Simulation summary

- ordered NiSi<sub>0.25</sub>Ge<sub>0.75</sub> (space group Pm, monoclinic): DFT-PBE density of states N(E) averaged over approximately E<sub>F</sub> ± 0.2 eV 0.294 states/eV per atom
- PdNiGe2 (space group Pmn21), +1% uniaxial strain along [001]: DFT-r2SCAN density of states N(E) averaged over approximately E<sub>F</sub> ± 0.2 eV 0.311 states/eV per atom, total energy per atom referenced to zero strain 0.521 meV atom⁻¹, uniaxial tensile stress (negative in compression) 1.164 GPa
- AgLi<sub>2</sub>Sb (space group Fm-3m, cubic): DFT-PBEsol density of states N(E) averaged over approximately E<sub>F</sub> ± 0.2 eV 0.301 states/eV per atom, Fermi-surface average of v<sub>F</sub> 6.307 10⁵ m/s, elastic constant C<sub>11</sub> 50.76 GPa, elastic constant C<sub>12</sub> 52.06 GPa, elastic constant C<sub>44</sub> 47.69 GPa
- SnSi<sub>3</sub>C<sub>2</sub>Ge<sub>2</sub> (space group Pmm2, orthorhombic), +3% biaxial (001) strain at constant perpendicular cell length: DFT-PBEsol density of states N(E) averaged over approximately E<sub>F</sub> ± 0.2 eV 0.238 states/eV per atom, total energy per atom referenced to zero strain 20.03 meV atom⁻¹, mean biaxial stress (tension positive) 6.098 GPa
- CuSbTe<sub>2</sub> (space group P3m1, trigonal): DFT-r2SCAN density of states N(E) averaged over approximately E<sub>F</sub> ± 0.2 eV 0.411 states/eV per atom, Fermi-surface average of v<sub>F</sub> 4.289 10⁵ m/s
- AgBSi (space group P6<sub>3</sub>/mmc, hexagonal), under 2.5 GPa: DFT (LDA) density of states N(E) averaged over approximately E<sub>F</sub> ± 0.2 eV 0.148 states/eV per atom
- Ag2Cu3InSn2 (space group Pm), +1.5% shear strain between [001] and [010]: DFT-PBE density of states N(E) averaged over approximately E<sub>F</sub> ± 0.2 eV 0.351 states/eV per atom, total energy per atom referenced to zero strain 0.329 meV atom⁻¹, shear stress τ 0.376 GPa
- WSn<sub>3</sub>S<sub>7</sub>Se, freestanding sheet: AM05 density of states N(E) averaged over approximately E<sub>F</sub> ± 0.2 eV 0.354 states/eV per atom
- Ru<sub>2</sub>Co<sub>3</sub>Ni<sub>3</sub> (space group P-4m2, tetragonal), with the lattice vectors of Fe<sub>2</sub>Co<sub>3</sub>Ni<sub>3</sub>: PW91 density of states N(E) averaged over approximately E<sub>F</sub> ± 0.2 eV 1.462 states/eV per atom, spin polarization around the Fermi energy -7.25 %, maximum spin magnetic moment on a single atom 1.080 Bohr magnetons
- RuCoGa<sub>2</sub> (space group P4/mmm, tetragonal), under 6 GPa: DFT-PBE density of states N(E) averaged over approximately E<sub>F</sub> ± 0.2 eV 0.567 states/eV per atom, Fermi-surface average of v<sub>F</sub> 3.692 10⁵ m/s
- TiAl2 (space group Cmmm), +2% uniaxial strain along [010]: DFT-PBE density of states N(E) averaged over approximately E<sub>F</sub> ± 0.2 eV 0.457 states/eV per atom, total energy per atom referenced to zero strain 3.479 meV atom⁻¹, uniaxial tensile stress (negative in compression) 3.506 GPa
- MnP-type PdSi (space group Pnma), -0.75% biaxial strain in the (001) plane: DFT-PBE density of states N(E) averaged over approximately E<sub>F</sub> ± 0.2 eV 0.288 states/eV per atom, total energy per atom referenced to zero strain 1.076 meV atom⁻¹, mean biaxial stress (tension positive) -1.525 GPa